Computed values

In3AlPSb3 in Amm2, #38, constrained to the In3AlAsSb3 lattice by PET-MAD-S 1.6 (machine-learned potential) => lowest optical-branch frequency at the BZ center (negative for an imaginary mode) 35.48 cm-1
SrMgAg in I4/mmm, #139 by PBEsol => bulk resistivity × MFP, c direction 23.80 10⁻¹⁶ Ω m²
B3AlN3As in Cm, #8 by HSE06 => enthalpy of formation -0.59 eV/atom
Ta2FeCoNi4 in Cmmm, #65 by BEEF-vdW => enthalpy of formation -0.23 eV/atom
HfInSe in P4/nmm, #129 by r2SCAN => enthalpy of formation -0.74 eV/atom
Ga2Al2B3P7 in I-4m2, #119 by PET-OMAD-S (machine-learned potential) => bulk elastic modulus 109 GPa
marcasite iron disulfide in Pnnm, #58, +1.5% biaxial strain parallel to (001), zero out-of-plane strain by r2SCAN => average nearest-neighbor distance 2.240 Å, shortest S nearest-neighbour distance 2.230 Å, maximum first-shell S–neighbour separation r_max 2.264 Å
ZrAgIn2 in P4/mmm, #123 by TM => density of states within about 0.2 eV of the Fermi energy 0.379 states/eV per atom, Fermi velocity averaged over the Fermi surface 5.811 10⁵ m/s
Ta2WRu2 in I4mm, #107 by r²SCAN+SOC => enthalpy of formation -0.12 eV/atom
ScNbO4 (scandium niobate) in C2/m, #12 by r2SCAN => enthalpy of formation -3.39 eV/atom
Y2CoNiSe6 in R-3, #148 by HISS+SOC => density of states within about 0.4 eV of the Fermi energy 0.201 states/eV per atom
Ca2CdSi in Fm-3m, #225 by PET-OMAD-S (machine-learned potential) => lowest optical-branch frequency at the BZ center (negative for an imaginary mode) 97.04 cm-1